Computed values

According to HSE06 on r2SCAN geometries, a Ga atom (bonded to 4 O; 3.62 Å from the defect) at interstitial H (charge -1; as a hydroxyl; nearest metals Ga at 2.4 Å, In at 2.8 Å, In at 2.8 Å, Ga at 2.9 Å and Zn at 2.9 Å) in amorphous InGaZnO4 of low density (5.53 g/cm³) (remark: such values missed their lab check; a learned potential made the glass; it may ionize in a larger cell; metals trap two of the electrons, and in HSE06 such forms are almost never as stable as charge +1; includes a lasting rearrangement of the glass; the sign means little, as η is near 1) has a ⁷¹Ga quadrupole coupling C_Q (eQV_zz/h) of 15.5 MHz. At the DFT-r2SCAN level, a Ga atom (bonded to 4 O; 3.72 Å from the defect) at interstitial H (charge -1; as H on metal; nearest metals Zn at 1.7 Å, Zn at 1.7 Å, In at 2.5 Å, Ga at 3.0 Å and Zn at 3.2 Å) in amorphous indium gallium zinc oxide with an atomic ratio of In:Ga:Zn = 2:1:1 (remark: such values missed their lab check; a learned potential made the glass; usually not the lowest form at this charge) shows a ⁷¹Ga quadrupole coupling C_Q (eQV_zz/h) of -13.3 MHz and an electric field gradient asymmetry parameter of 0.38. At the HSE06 on r2SCAN geometries level, a Ga atom (bonded to 5 O at 1.85 to 2.19 Å) in amorphous In-Ga-Zn oxide (In:Ga:Zn = 2:3:1) (defect-free, quenched sample 2) (remark: such values missed their lab check; a learned potential made the glass) shows a ⁷¹Ga quadrupole coupling C_Q (eQV_zz/h) of 8.2 MHz. According to DFT-r2SCAN, a Ga atom (bonded to 4 O; 3.24 Å from the defect) at interstitial H (charge +1; as a hydroxyl; nearest metals In at 2.6 Å, Zn at 2.6 Å, In at 2.7 Å, In at 2.8 Å and Ga at 3.2 Å) in amorphous indium gallium zinc oxide with an atomic ratio of In:Ga:Zn = 4:1:1 (remark: such values missed their lab check; a learned potential made the glass) has a ⁷¹Ga quadrupole coupling C_Q (eQV_zz/h) of -17.8 MHz and an electric field gradient asymmetry parameter of 0.29. According to LAK on r2SCAN geometries, a Ga atom (bonded to 4 O; 3.35 Å from the defect) at an O vacancy holding two H (charge +2; as one H on metal and a hydroxyl; the missing O was bonded to 4 Ga; nearest metals Ga at 1.8 Å, Ga at 2.1 Å, Ga at 2.2 Å, Ga at 2.4 Å and Ga at 3.3 Å) in amorphous form of Ga2O3 (remark: such values missed their lab check; a learned potential made the glass) has a ⁷¹Ga quadrupole coupling C_Q (eQV_zz/h) of 21.7 MHz. According to DFT-r2SCAN, a Ga atom (bonded to 5 O; 3.55 Å from the defect) at interstitial H (charge -1; as a hydroxyl; nearest metals Zn at 2.4 Å, Zn at 2.5 Å, Zn at 2.6 Å, Zn at 2.8 Å and Ga at 2.8 Å) in amorphous Ga-Zn oxide (Ga:Zn = 2:1) (remark: such values missed their lab check; a learned potential made the glass; metals trap two of the electrons, and in HSE06 such forms are almost never as stable as charge +1; includes a lasting rearrangement of the glass) has a ⁷¹Ga quadrupole coupling C_Q (eQV_zz/h) of -16.7 MHz and an electric field gradient asymmetry parameter of 0.74. According to DFT-r2SCAN, a Ga atom (bonded to 5 O at 1.84 to 2.11 Å) in amorphous indium gallium zinc oxide with an atomic ratio of In:Ga:Zn = 3:2:1 (defect-free, quenched sample 1) (remark: such values missed their lab check; a learned potential made the glass) has a ⁷¹Ga quadrupole coupling C_Q (eQV_zz/h) of 20.4 MHz and an electric field gradient asymmetry parameter of 0.40. At the DFT-r2SCAN level, a Ga atom (bonded to 4 O; 3.08 Å from the defect) at interstitial H (charge -1; as a hydroxyl; nearest metals Ga at 2.6 Å, In at 2.6 Å, Ga at 2.6 Å, In at 2.7 Å and Ga at 3.1 Å) in amorphous In-Ga-Zn oxide (In:Ga:Zn = 2:2:1) (remark: such values missed their lab check; a learned potential made the glass; it may ionize in a larger cell; metals trap two of the electrons, and in HSE06 such forms are almost never as stable as charge +1) shows a ⁷¹Ga quadrupole coupling C_Q (eQV_zz/h) of -8.1 MHz and an electric field gradient asymmetry parameter of 0.54. According to HSE06 on r2SCAN geometries, a Ga atom (bonded to 4 O at 1.78 to 1.97 Å) in amorphous gallium-zinc oxide (1:2 Ga:Zn) (defect-free, quenched sample 2) (remark: such values missed their lab check; a learned potential made the glass; the sign means little, as η is near 1) has a ⁷¹Ga quadrupole coupling C_Q (eQV_zz/h) of 28.0 MHz. At the DFT-r2SCAN level, a Ga atom (neighbours O at 1.85, 1.88 and 1.96 Å; H at 1.55 Å; nearest metal Zn at 2.75 Å; 1.55 Å from the defect) at an O vacancy holding two H (charge 0; as two H on metals; the missing O was bonded to 1 Ga and 3 Zn; nearest metals Zn at 2.0 Å, Zn at 2.1 Å, Ga at 2.6 Å, Zn at 2.8 Å and Zn at 3.3 Å) in amorphous indium gallium zinc oxide with an atomic ratio of In:Ga:Zn = 1:3:6 (remark: such values missed their lab check; a learned potential made the glass) shows a ⁷¹Ga quadrupole coupling C_Q (eQV_zz/h) of 30.8 MHz and an electric field gradient asymmetry parameter of 0.83. According to HSE06 on r2SCAN geometries, a Ga atom (bonded to 4 O; to 5 O without the defect; 2.36 Å from the defect) at an O vacancy (charge 0; the missing O was bonded to 1 In and 3 Ga; nearest metals Ga at 1.4 Å, Ga at 1.5 Å, Ga at 2.4 Å, In at 2.4 Å and Ga at 3.2 Å) in amorphous In-Ga-Zn oxide (In:Ga:Zn = 1:3:2) (remark: such values missed their lab check; a learned potential made the glass) has a ⁷¹Ga quadrupole coupling C_Q (eQV_zz/h) of -13.1 MHz.